Simulation summary

transition-state theory on r²SCAN+rVV10 (no better than guessing on published processes) gives the initial uptake of (1-ethyl-1,4-cyclohexadiene)(ethylbenzene)ruthenium with no inhibitor on Ru(0001) (bare) versus SiOCH, represented by methylated amorphous SiO2 with 2.8 Si–CH3 and 1.4 OH per nm² (precursor partial pressure 10 Pa) (remark: this method missed its lab check on sticking probabilities; first steps on ideal surfaces, not a film's selectivity; one patch of a glass that a learned potential made; the limits are for a further step that takes 1 s or no time; the slab may have a lower form; this approach missed its lab check on selectivity; uptake on Ru(0001) may be too high; uptake on SiOCH may be too low) a lower limit of log10 of the uptake rate on Ru(0001) over that on SiOCH (150 °C) of 11.9, a lower limit of log10 of the uptake rate on Ru(0001) over that on SiOCH (250 °C) of 10.9, a lower limit of log10 of the uptake rate on Ru(0001) over that on SiOCH (350 °C) of 10.1, a upper limit of log10 of the uptake rate on Ru(0001) over that on SiOCH (150 °C) of 14.0, a upper limit of log10 of the uptake rate on Ru(0001) over that on SiOCH (250 °C) of 15.0 and a upper limit of log10 of the uptake rate on Ru(0001) over that on SiOCH (350 °C) of 14.9.